* gas-phase dissociation GeCl3(SMe)⁺ → GeCl2(SMe) + Cl⁺: ωB97M-V//ωB97X-D3(BJ) (remark: not checked against measurements) ΔE_diss(0 K) 7.39 eV
* gas-phase dissociation HfH(NMe2)3⁺ → Hf(NMe2)3 + H⁺: ωB97M-V//ωB97X-D3(BJ) (remark: not checked against measurements) ΔE_diss(0 K) 9.68 eV